Relaxed structures from a DFT study of a regular Si-O bond near the interface of monoclinic HfO2(001) on amorphous SiO2

They can include metastable forms and reference structures, such as a clean host or a free molecule. Learned potentials proposed many of the starting structures, and made any amorphous part.

A reaction's end (FHHf50O178Si39), relaxed in HSE06:
269
Lattice="11.4649 0 0 0.1224 11.5557 0 0 0 26.6217" pbc="T T T"
O 10.489 1.85 0.125
O 0.53 4.1 0.07
O 2.881 8.663 0.114
O 7.937 8.844 0.114
O 3.45 11.339 0.119
O 1.182 6.758 0.223
O 6.149 4.165 0.336
O 2.776 2.315 0.534
O 9.628 5.316 0.535
O 0.589 9.323 0.534
O 7.459 0.272 0.628
Hf 5.693 11.415 0.667
O 5.446 7.033 0.777
Hf 3.537 6.797 0.957
Hf 9.992 9.034 0.983
Hf 0.776 2.251 1.242
Hf 7.749 4.508 1.273
Hf 9.116 0.815 1.427
Hf 4.714 3.206 1.409
Hf 0.117 5.609 1.598
Hf 2.395 10.115 1.579
Hf 6.806 8.019 1.691
O 1.186 0.336 1.804
O 8.3 2.706 1.84
O 3.601 4.919 1.777
O 5.828 9.755 1.897
O 10.615 7.373 2.022
O 5.455 1.465 2.383
O 10.112 10.713 2.411
O 7.728 6.191 2.48
O 0.888 3.797 2.557
O 3.265 8.371 2.591
O 8.6 8.692 2.734
O 10.807 1.765 2.757
O 1.653 6.288 2.844
O 3.828 10.975 2.827
O 6.291 4.037 2.853
O 3.524 2.87 3.245
O 10.303 5.135 3.238
O 8.126 0.579 3.3
O 1.224 9.755 3.29
O 5.875 7.605 3.509
Hf 0.192 0.018 3.674
Hf 7.123 2.306 3.712
Hf 2.602 4.637 3.71
Hf 9.472 6.989 3.725
Hf 4.816 9.367 3.771
Hf 3.948 1.072 4.053
Hf 8.64 10.321 4.117
Hf 10.833 3.375 4.171
Hf 6.296 5.711 4.195
Hf 1.747 7.952 4.151
O 1.912 0.807 4.436
O 8.831 3.054 4.536
O 4.299 5.416 4.495
O 6.628 10.06 4.478
O 11.203 7.577 4.59
O 5.837 1.339 5.065
O 1.279 3.663 5.109
O 8.193 5.956 5.136
O 10.516 10.578 5.067
O 3.619 8.274 5.181
O 11.125 1.491 5.359
O 6.58 3.799 5.42
O 2.045 6.101 5.432
O 8.927 8.41 5.386
O 4.356 10.74 5.384
O 3.569 2.065 5.92
O 1.339 9.002 5.94
O 8.248 11.324 5.943
O 10.47 4.41 5.969
O 5.93 6.609 6.072
Hf 1.566 1.76 6.298
Hf 6.253 10.986 6.324
Hf 8.457 4.068 6.374
Hf 3.905 6.38 6.393
Hf 10.825 8.652 6.357
Hf 9.859 0.454 6.739
Hf 5.286 2.769 6.744
Hf 0.744 5.093 6.794
Hf 7.672 7.373 6.809
Hf 3.081 9.679 6.772
O 4.319 4.543 7.146
O 6.675 9.145 7.113
O 2.115 11.473 7.078
O 8.93 2.261 7.176
O 11.299 6.892 7.263
O 6.168 1.066 7.704
O 1.606 3.381 7.708
O 10.838 10.306 7.672
O 8.541 5.674 7.791
O 3.971 7.981 7.784
O 0.065 1.304 7.963
O 6.986 3.637 8.036
O 9.325 8.216 8.039
O 4.75 10.546 7.98
O 2.421 5.941 8.06
O 8.777 0.111 8.541
O 1.976 9.322 8.537
O 4.236 2.45 8.562
O 11.111 4.731 8.616
O 6.649 7.069 8.698
Hf 1.063 11.139 8.901
Hf 7.827 1.885 8.966
Hf 3.285 4.225 8.979
Hf 5.643 8.838 8.965
Hf 10.207 6.539 9.079
Hf 4.663 0.627 9.348
Hf 0.069 2.908 9.353
Hf 7.08 5.229 9.449
Hf 9.354 9.86 9.368
Hf 2.473 7.576 9.472
O 2.657 0.285 9.728
O 7.363 9.582 9.731
O 5.063 4.959 9.817
O 9.55 2.472 9.889
O 0.522 7.079 9.967
O 11.24 10.151 10.23
O 1.929 3.198 10.275
O 6.506 0.91 10.352
O 8.93 5.41 10.429
O 4.385 7.801 10.401
O 0.402 1.033 10.565
O 7.236 3.331 10.628
O 5.123 10.27 10.571
O 2.817 5.611 10.658
O 9.7 7.942 10.706
O 4.23 1.691 11.103
O 2.082 8.875 11.149
O 8.955 10.99 11.134
O 11.158 3.885 11.223
Hf 2.246 1.317 11.549
O 6.693 6.156 11.502
Hf 9.115 3.616 11.626
Hf 4.72 5.899 11.611
Hf 7.054 10.475 11.629
Hf 0.098 8.274 11.723
Hf 1.409 4.631 11.933
Hf 3.84 9.469 11.929
Hf 10.728 11.54 11.855
Hf 5.961 2.271 11.971
O 7.63 8.78 12.334
Hf 8.424 7.031 12.354
O 3.125 11.239 12.384
O 4.842 3.954 12.452
O 1.465 6.859 12.58
O 10.983 9.846 12.747
O 9.608 1.657 12.793
O 2.499 3.044 12.784
O 7.183 0.621 12.947
H 3.984 0.582 13.043
O 3.974 7.689 13
O 0.737 0.628 13.134
O 7.565 3.036 13.131
O 9.288 4.944 13.11
O 10.48 7.056 13.128
O 5.545 10.183 13.193
O 3.316 5.423 13.39
O 4.692 1.045 13.598
O 0.406 4.778 13.594
Si 2.684 6.919 13.618
Si 8.232 1.657 13.673
Si 3.602 3.802 13.811
Si 10.543 5.585 13.933
O 1.649 9.739 14.241
O 8.125 6.966 14.346
Si 0.952 11.247 14.447
Si 5.313 11.234 14.41
O 4.809 3.334 14.795
F 2.538 3.891 15.048
O 2.276 7.352 15.106
O 10.943 11.044 15.132
O 8.297 1.576 15.29
O 4.153 10.553 15.293
O 6.24 0.154 15.51
O 10.425 5.415 15.538
Si 1.546 8.732 15.534
O 8.941 9.204 15.504
O 1.805 0.335 15.585
Si 8.267 7.721 15.74
O 11.447 8.564 15.834
Si 10.365 9.777 15.982
Si 7.059 1.271 16.335
Si 2.998 10.924 16.347
Si 4.862 3.422 16.408
O 6.802 7.857 16.384
O 6.255 2.627 16.712
O 2.287 9.508 16.747
O 4.804 5.003 16.758
O 9.112 6.996 16.953
Si 10.301 5.909 17.071
O 3.662 2.694 17.209
O 10.267 10.231 17.507
O 3.44 0.11 17.644
O 0.222 6.584 17.575
O 4.63 7.574 17.632
O 7.444 0.592 17.742
Si 6.125 8.221 17.786
Si 4.248 6.009 17.902
O 6.367 9.798 17.971
O 2.668 5.887 18.119
O 10.028 4.748 18.212
Si 3.172 1.588 18.264
O 1.601 1.696 18.62
Si 1.27 6.33 18.775
Si 7.146 10.962 18.782
O 6.716 7.549 19.146
Si 10.152 10.513 19.077
O 5.023 5.528 19.234
O 10.828 0.326 19.375
O 8.568 10.547 19.461
O 4.094 1.719 19.575
Si 10.734 4.364 19.655
O 0.673 5.167 19.722
O 1.462 7.661 19.654
Si 0.459 1.448 19.752
O 11.065 2.804 19.859
O 10.88 9.331 19.908
O 6.055 11.369 19.897
Si 6.171 6.319 20.033
O 7.407 5.35 20.339
O 1.928 10.094 20.447
Si 0.852 8.876 20.499
Si 4.892 0.798 20.632
O 9.826 4.777 20.935
O 1.239 0.994 21.12
O 5.474 6.771 21.436
O 3.732 0.035 21.506
O 5.881 1.732 21.484
Si 2.259 11.249 21.546
Si 8.367 4.962 21.574
O 5.243 4.176 22.015
O 0.646 8.474 22.06
O 7.779 3.571 22.218
Si 6.271 2.985 22.393
Si 5.048 5.689 22.559
O 8.328 6.176 22.675
O 1.76 10.642 22.991
O 3.56 5.827 23.11
Si 0.799 9.364 23.399
O 6.022 5.857 23.836
O 6.05 2.433 23.908
O 10.817 9.844 23.922
Si 7.422 6.612 23.966
O 7.145 8.174 24.239
O 10.138 0.713 24.346
O 11.242 2.995 24.439
O 1.722 4.676 24.377
O 8.31 10.402 24.492
O 3.516 1.44 24.611
Si 3.231 5.179 24.565
O 1.363 8.458 24.614
O 10.728 5.514 24.776
Si 9.835 10.766 24.795
Si 4.802 2.428 24.909
O 4.158 3.896 24.933
Si 0.343 4.368 25.082
Si 11.091 1.623 25.229
O 8.162 6.035 25.289
Si 7.295 9.414 25.288
O 1.124 1.087 25.706
O 3.452 6.222 25.72
O 5.966 10.207 25.708
Si 9.691 6.224 25.783
Si 2.759 1.108 26.006
O 10.147 7.731 26.021
Si 1.385 8.241 26.208
O 5.204 1.838 26.385
O 9.988 10.76 26.414
